DFT results

PBEsol predicts that a (100)-oriented anatase TiO2/SnO2 superlattice (2:1 cation layers per repeat, no external stress) (remark: not checked against measurements) has an energy relative to 0.667 anatase TiO2 + 0.333 rutile SnO2 of 158.5 meV per formula unit.